Simulation summary

| Compound | System | Method | Remark | Result |
|---|---|---|---|---|
| amorphous phase of In-Ga-Zn-O with 2:3:1 cation stoichiometry | O atom (of a hydroxyl; neighbours Ga at 1.91 Å (which has 4 O), In at 2.25 Å (5 O), Zn at 2.45 Å (5 O); H at 0.982 Å; 0.98 Å from the defect) at interstitial H (charge +1; as a hydroxyl; nearest metals Ga at 2.5 Å, In at 2.7 Å, In at 2.9 Å, Zn at 3.1 Å and Ga at 3.1 Å) | r2SCAN meta-GGA | such values missed their lab check; a learned potential made the glass | C_Q(¹⁷O) -5.34 MHz; quadrupolar asymmetry parameter ηQ 0.79 |
| amorphous phase of In-Ga-Zn-O with 1:4:1 cation stoichiometry | O atom (bonded to 3 Ga and 1 Zn at 1.85 to 2.20 Å), melt-quench model no. 5, without defects | r2SCAN meta-GGA | such values missed their lab check; a learned potential made the glass | C_Q(¹⁷O) 3.92 MHz; quadrupolar asymmetry parameter ηQ 0.56 |
| amorphous Ga-Zn-O with Ga:Zn = 2:1 | O atom (bonded to 2 Ga and 1 Zn at 1.81 to 1.95 Å), melt-quench model no. 4, without defects | r2SCAN meta-GGA | such values missed their lab check; a learned potential made the glass | C_Q(¹⁷O) 6.35 MHz; quadrupolar asymmetry parameter ηQ 0.33 |
| amorphous Ga-Zn-O with Ga:Zn = 5:1 | O atom (bonded to 2 Ga and 1 Zn; 2.70 Å from the defect) at interstitial H (charge -1; as H on metal; nearest metals Ga at 1.5 Å, Zn at 2.0 Å, Ga at 3.0 Å, Ga at 3.3 Å and Ga at 3.3 Å) | HSE06 on r2SCAN geometries | such values missed their lab check; a learned potential made the glass; usually not the lowest form at this charge; includes a lasting rearrangement of the glass | C_Q(¹⁷O) 6.17 MHz |
| amorphous In-Zn-O with In:Zn = 1:2 | O atom (bonded to 2 In and 2 Zn; to 1 In and 3 Zn without the defect; 2.46 Å from the defect) at an O vacancy holding one H (charge +1; as H on metal; the missing O was bonded to 1 In and 3 Zn; nearest metals Zn at 1.9 Å, Zn at 1.9 Å, In at 2.4 Å, Zn at 2.8 Å and In at 3.0 Å) | LAK on r2SCAN geometries | such values missed their lab check; a learned potential made the glass; includes a lasting rearrangement of the glass | C_Q(¹⁷O) -1.13 MHz |
| amorphous In-Ga-O with In:Ga = 3:1 | O atom (bonded to 2 In and 1 Ga; 3.94 Å from the defect) at an O vacancy (charge 0; the missing O was bonded to 2 In and 1 Ga; nearest metals In at 1.9 Å, In at 2.1 Å, Ga at 2.1 Å, In at 3.4 Å and In at 3.5 Å) | r2SCAN meta-GGA | such values missed their lab check; a learned potential made the glass; it may ionize in a larger cell | C_Q(¹⁷O) 5.41 MHz; quadrupolar asymmetry parameter ηQ 0.36 |
| amorphous In-Zn-O with In:Zn = 5:1 | O atom (bonded to 4 In at 2.14 to 2.43 Å), melt-quench model no. 7, without defects | r2SCAN meta-GGA | such values missed their lab check; a learned potential made the glass | C_Q(¹⁷O) -2.69 MHz; quadrupolar asymmetry parameter ηQ 0.76 |
| amorphous Ga-Zn-O with Ga:Zn = 1:2 | O atom (bonded to 1 Ga and 3 Zn; 3.02 Å from the defect) at an O vacancy (charge 0; the missing O was bonded to 1 Ga and 2 Zn; nearest metals Zn at 1.3 Å, Ga at 1.6 Å, Zn at 1.7 Å, Zn at 3.4 Å and Ga at 3.5 Å) | r2SCAN meta-GGA | such values missed their lab check; a learned potential made the glass | C_Q(¹⁷O) 2.89 MHz; quadrupolar asymmetry parameter ηQ 0.52 |
| amorphous In-Ga-O with In:Ga = 1:2 | O atom (bonded to 3 Ga; 2.87 Å from the defect) at an O vacancy holding one H (charge -1; as H on metal; the missing O was bonded to 3 Ga; nearest metals Ga at 2.0 Å, Ga at 2.0 Å, Ga at 2.6 Å, In at 3.2 Å and Ga at 3.3 Å) | LAK on r2SCAN geometries | such values missed their lab check; a learned potential made the glass; metals trap two of the electrons, and in HSE06 such forms are almost never as stable as charge +1 | C_Q(¹⁷O) 5.42 MHz |
| amorphous phase of In-Ga-Zn-O with 1:1:2 cation stoichiometry | O atom (bonded to 1 Ga and 2 Zn; 3.65 Å from the defect) at an O vacancy holding one H (charge +1; as H on metal; the missing O was bonded to 1 Ga and 2 Zn; nearest metals Ga at 1.9 Å, Zn at 1.9 Å, Zn at 2.5 Å, Ga at 3.3 Å and Zn at 3.4 Å) | r2SCAN meta-GGA | such values missed their lab check; a learned potential made the glass | C_Q(¹⁷O) -3.28 MHz; quadrupolar asymmetry parameter ηQ 0.81 |
| amorphous InGaZnO4 | O atom (bonded to 3 In and 1 Zn; 3.39 Å from the defect) at an O vacancy with one H 2.7 Å away (charge -1; as H on metal; the missing O was bonded to 1 In and 2 Zn; the metals nearest to the vacant site are Zn at 1.2 Å, Zn at 1.8 Å, In at 2.3 Å, Ga at 2.9 Å and Ga at 2.9 Å) | r2SCAN meta-GGA | such values missed their lab check; a learned potential made the glass; metals trap two of the electrons, and in HSE06 such forms are almost never as stable as charge +1 | C_Q(¹⁷O) 2.21 MHz; quadrupolar asymmetry parameter ηQ 0.85 |
| amorphous In-Zn oxide (In:Zn = 2:1) | O atom (bonded to 2 In and 1 Zn; 3.42 Å from the defect) at interstitial H (charge -1; as a hydroxyl; nearest metals Zn at 2.2 Å, In at 2.3 Å, In at 2.4 Å, In at 2.6 Å and Zn at 2.7 Å) | HSE06 on r2SCAN geometries | such values missed their lab check; a learned potential made the glass; it may ionize in a larger cell; metals trap two of the electrons, and in HSE06 such forms are almost never as stable as charge +1; includes a lasting rearrangement of the glass | C_Q(¹⁷O) 4.52 MHz |
| amorphous In-Zn-O with In:Zn = 1:5 | O atom (bonded to 1 In and 3 Zn; 3.07 Å from the defect) at an O vacancy holding one H (charge -1; as H on metal; the missing O was bonded to 4 Zn; nearest metals Zn at 1.7 Å, Zn at 1.8 Å, Zn at 1.9 Å, Zn at 2.1 Å and Zn at 3.2 Å) | HSE06 on r2SCAN geometries | such values missed their lab check; a learned potential made the glass; it may ionize in a larger cell; metals trap two of the electrons, and in HSE06 such forms are almost never as stable as charge +1; the sign means little, as η is near 1 | C_Q(¹⁷O) 1.43 MHz |
| amorphous In-Ga-O with In:Ga = 2:1 | O atom (bonded to 3 In and 1 Ga; 3.17 Å from the defect) at an O vacancy (charge 0; the missing O was bonded to 2 In and 1 Ga; nearest metals Ga at 1.5 Å, In at 1.9 Å, In at 2.4 Å, In at 3.2 Å and Ga at 3.3 Å) | LAK on r2SCAN geometries | such values missed their lab check; a learned potential made the glass | C_Q(¹⁷O) 1.73 MHz |
| amorphous phase of In-Ga-Zn-O with 4:1:1 cation stoichiometry | O atom (bonded to 3 In; 3.71 Å from the defect) at interstitial H (charge +1; as a hydroxyl; nearest metals Zn at 2.4 Å, Ga at 2.5 Å, In at 2.6 Å, In at 2.8 Å and In at 2.9 Å) | HSE06 on r2SCAN geometries | such values missed their lab check; a learned potential made the glass | C_Q(¹⁷O) 5.47 MHz |
| amorphous In-Ga oxide (In:Ga = 1:1) | O atom (bonded to 3 In and 1 Ga; 3.38 Å from the defect) at an O vacancy with one H 2.4 Å away (charge -1; as H on metal; the missing O was bonded to 1 In and 2 Ga; the metals nearest to the vacant site are Ga at 1.3 Å, In at 1.9 Å, Ga at 2.2 Å, Ga at 3.6 Å and In at 3.6 Å) | LAK on r2SCAN geometries | such values missed their lab check; a learned potential made the glass; metals trap two of the electrons, and in HSE06 such forms are almost never as stable as charge +1 | C_Q(¹⁷O) 1.16 MHz |
| amorphous phase of In-Ga-Zn-O with 1:2:1 cation stoichiometry | O atom (bonded to 1 In, 1 Ga and 2 Zn; 2.36 Å from the defect) at an O vacancy holding one H (charge -1; as H on metal; the missing O was bonded to 1 In, 1 Ga and 1 Zn; nearest metals Ga at 1.6 Å, Zn at 1.7 Å, In at 2.5 Å, Zn at 3.2 Å and Ga at 3.2 Å) | HSE06 on r2SCAN geometries | such values missed their lab check; a learned potential made the glass; metals trap two of the electrons, and in HSE06 such forms are almost never as stable as charge +1; the sign means little, as η is near 1 | C_Q(¹⁷O) -1.85 MHz |
| amorphous phase of In-Ga-Zn-O with 3:1:1 cation stoichiometry | O atom (bonded to 1 In and 3 Ga at 1.91 to 2.33 Å), melt-quench model no. 8, without defects | r2SCAN meta-GGA | such values missed their lab check; a learned potential made the glass | C_Q(¹⁷O) 3.33 MHz; quadrupolar asymmetry parameter ηQ 0.08 |
| amorphous phase of In-Ga-Zn-O with 3:2:1 cation stoichiometry | O atom (bonded to 2 In and 1 Ga; 2.91 Å from the defect) at an O vacancy holding one H (charge +1; as H on metal; the missing O was bonded to 2 In and 1 Ga; nearest metals Ga at 1.8 Å, In at 2.2 Å, In at 2.3 Å, In at 3.6 Å and Ga at 3.7 Å) | r2SCAN meta-GGA | such values missed their lab check; a learned potential made the glass | C_Q(¹⁷O) 4.44 MHz; quadrupolar asymmetry parameter ηQ 0.27 |
| amorphous In-Ga-Zn oxide (In:Ga:Zn = 2:1:3) | O atom (bonded to 2 In and 2 Zn; 2.46 Å from the defect) at an O vacancy (charge +2; the missing O was bonded to 3 In and 1 Zn; nearest metals In at 2.1 Å, In at 2.4 Å, In at 2.7 Å, Zn at 2.8 Å and Zn at 3.4 Å) | r2SCAN meta-GGA | such values missed their lab check; a learned potential made the glass; includes a lasting rearrangement of the glass | C_Q(¹⁷O) 3.46 MHz; quadrupolar asymmetry parameter ηQ 0.86 |
| amorphous In-Zn oxide (In:Zn = 1:3) | O atom (bonded to 3 In and 1 Zn at 1.96 to 2.37 Å), defect-free, quenched sample 6 | r2SCAN meta-GGA | such values missed their lab check; a learned potential made the glass | C_Q(¹⁷O) 2.92 MHz; quadrupolar asymmetry parameter ηQ 0.16 |
| amorphous In-Ga-O with In:Ga = 1:5 | O atom (bonded to 3 Ga; 2.29 Å from the defect) at an O vacancy (charge 0; the missing O was bonded to 3 Ga; nearest metals Ga at 1.4 Å, Ga at 1.7 Å, Ga at 2.8 Å, Ga at 3.1 Å and Ga at 3.3 Å) | LAK on r2SCAN geometries | such values missed their lab check; a learned potential made the glass; includes a lasting rearrangement of the glass | C_Q(¹⁷O) 4.25 MHz |
| amorphous phase of In-Ga-Zn-O with 5:1:6 cation stoichiometry | O atom (bonded to 1 In and 2 Zn; to 1 In and 3 Zn without the defect; 2.59 Å from the defect) at an O vacancy holding two H (charge 0; as one H on metal and a hydroxyl; the missing O was bonded to 2 In and 1 Ga; nearest metals Ga at 1.9 Å, In at 2.3 Å, In at 2.5 Å, Zn at 3.2 Å and Zn at 3.8 Å) | r2SCAN meta-GGA | such values missed their lab check; a learned potential made the glass; it may ionize in a larger cell; the sign means little, as η is near 1 | C_Q(¹⁷O) -3.95 MHz; quadrupolar asymmetry parameter ηQ 0.96 |